With r2SCAN meta-GGA, we obtain for WMoSi2 in P-6m2 a ρ(300 K) of 16 μΩ-cm.

Calculations on Rb2SnCd2Te4 (rubidium tin cadmium telluride) in C2/m with PET-OMAD-S (machine-learned potential) yield a lowest optical-branch frequency at the BZ center (negative for an imaginary mode) of 34.47 1/cm.

With PET-OMat-S (machine-learned potential), we obtain for Al2B4N3P3 in C222 (uniaxial strain ∥ [100]: +3%) a mean κ_lat (T = 300 K) of 22.31 W/(m·K) and an average lattice thermal conductivity of the isotopically pure crystal at 300 K of 22.52 W/(m·K).

With DFT (PBEsol), we obtain for YCoBN in P4/nmm a heat of formation of -1.2 eV per atom.

Calculations on intermetallic Mn3FeRh2 in P4/mmm with DFT (PBEsol) yield a bulk modulus B of 215 GPa.

With r2SCAN+D3(BJ), we obtain for ordered Cd0.25Hg0.75O in Pm ((010) in-plane biaxial strain of +1%) a lattice parameter a of 3.510 Å, a lattice parameter b of 5.180 Å, a cell length c of 6.909 Å, a density of 10.47 g/cm³, a ⟨d_NN⟩ of 2.056 Å and a shortest O–X distance (X in the first shell) of 2.019 Å.

Calculations on InGa4AlSb6 (indium gallium aluminum antimonide) in P3m1 with DFT-LDA yield a heat of formation of -0.1 eV per atom.

Calculations on CoPdCu2In in P3m1 with AM05 (remark: not the ground state) yield a calculated band gap E_g of 0.0 eV.

Calculations on Ni2AuSi (nickel gold silicide) in P4/mmm (constrained to the Ni2AuGa lattice) with HISS yield a calculated band gap E_g of 0.0 eV.

Calculations on Cs2Se (cesium selenide) in Fdd2 with r2SCAN meta-GGA yield an average electronic part of the relative permittivity of 3.533 and a directionally averaged long-wavelength refractive index of 1.880.

With SevenNet-0 (machine-learned potential), we obtain for Sr2CuO3 (strontium copper oxide) in Immm (biaxially strained by +2.4% in the (001) plane, cell otherwise fixed) a lowest optical-branch frequency at the BZ center (negative for an imaginary mode) of 98.59 1/cm.

Calculations on Y3PtGa3Si2 (yttrium platinum gallium silicide) in P-62m with DFT (PBEsol) yield a heat of formation of -0.9 eV per atom.

With DD-RSH-CAM, we obtain for NbS2F2 in P-1 (at 1 gigapascals) a calculated min. direct gap of 3.545 eV.

With DFT (PBEsol), we obtain for CsLi2Sb (cesium lithium antimonide) in Pmmn a calculated min. direct gap of 0.872 eV.

Calculations on Ca3Al2Te6 (calcium aluminum telluride) in R3 ((0001) in-plane biaxial strain of -2%) with DFT (PBEsol) yield an ε_zz (z normal to the (0001) plane) of 0.913 %.

Calculations on Na2RhO2F in P-3m1 with r2SCAN meta-GGA yield a density of 4.995 g/cm³, a ⟨d_NN⟩ of 2.171 Å, a lattice parameter a of 3.137 Å, a cell length c of 7.798 Å and a mean Na-site bond distance (CN = 6) of 2.316 Å.